DFT results

With optB86b-vdW, we obtain for a neutral vacant Si site (5-fold site) in BaFeSi3 (space group No. 107) (25-atom supercell, referenced to the pure elements) (remark: doubtful: it includes the strain energy of another functional's geometry) a formation energy E_f of 0.93 eV.

Calculations on a neutral vacant Zn site (site 2 of 4) in CdZnSeTe (space group No. 1) (32-atom supercell, referenced to the pure elements) with PBEsol yield a formation energy E_f of 2.61 eV.

Calculations on a neutral Zn-on-Zr antisite (next to 3 Sc, 12 Zn and 1 Zr) in ScZr3Zn8 (space group P3m1) (36-atom cell, from the pure elements) with MACE-MPA-0 (machine-learned potential) yield a formation energy E_f of 0.28 eV.

With SOGGA, we obtain for a neutral O vacancy (next to 1 Cu and 1 La) in BaLaCuO4 (space group I4mm) (35-atom cell, from the pure elements) (remark: doubtful: it includes the strain energy of another functional's geometry) a formation energy E_f of 1.87 eV.